Compound, Space group, Functional, Result
In12Ag7Sr2, "P-6, #174", r²SCAN, Ag 4d orbital occupancy per atom 9.8; band center ε_4d − E_F of occupied Ag states -5.36 eV; In 5s orbital occupancy per atom 1.3; band center ε_5s − E_F of occupied In states -5.35 eV; In 5p orbital occupancy per atom 2.2; band center ε_5p − E_F of occupied In states -3.10 eV
AlGaAu2La, "I-4m2, #119", r²SCAN, electric field gradient (EFG) V_zz at lanthanum nuclei 10.0 ×10²¹ V/m²; η_Q(La) 0.00; magnitude of e²qQ/h at the La site 49.8 MHz; position of the highest-frequency peak in the lanthanum NQR spectrum 10.7 MHz; electric field gradient (EFG) V_zz at gallium nuclei -2.87 ×10²¹ V/m²; η_Q(Ga) 0.00
Fe4ZrHf2Si4, "Immm, #71", r²SCAN, calculated band-gap energy 0.0 eV
C13H12N4O4, "P2_1, #4", r2SCAN+rVV10, effective mass of holes at 8° to the a-axis 3.3 m0; hole eff. mass (b direction) 3.4 m0; valence-band hole effective mass at an angle of 8° to the reciprocal axis c* 32 m0
C28H10F10, "P-1, #2", r2SCAN+rVV10, calculated band-gap energy 2.6 eV
NbNiB, C2/m, r²SCAN, imaginary dielectric function ε_2 (interband only) at 3 eV 19; imaginary dielectric function ε_2 (interband only) at 5 eV 12
C14H17NO2S3, "P-1, #2", r2SCAN+rVV10, ΔE(VB1–VB2) 0.00 eV
Ce2BaO4, "Pnma, #62", r2SCAN+U, electric field gradient (EFG) V_zz at barium nuclei -4.53 ×10²¹ V/m²; η_Q(Ba) 0.93; magnitude of e²qQ/h at the Ba site 25.9 MHz; position of the highest-frequency peak in the barium NQR spectrum 14.7 MHz
Ga3NiZr2, "Cm, #8", r²SCAN, imaginary dielectric function ε_2 (interband only) at 0.5 eV 57; imaginary dielectric function ε_2 (interband only) at 0.75 eV 39; imaginary dielectric function ε_2 (interband only) at 1 eV 31; imaginary dielectric function ε_2 (interband only) at 1.25 eV 22; imaginary dielectric function ε_2 (interband only) at 1.5 eV 21; imaginary dielectric function ε_2 (interband only) at 2 eV 17
Sn5Pr3, "Cmcm, #63", r²SCAN, crystal density 7.42 g cm⁻³
Al12PdCa2, "P4/nbm, #125", r²SCAN, wavelength of the dip in reflectivity 670 nm; reflectance at the local minimum of the reflection spectrum 58 %
bismuth trioxide, "P2_1/c, #14", r²SCAN, CB effective mass m_e* at 5° from the a* direction 0.71 m0; conduction-band effective mass at 5° from the c axis 1.9 m0; b-axis electron effective mass 2.2 m0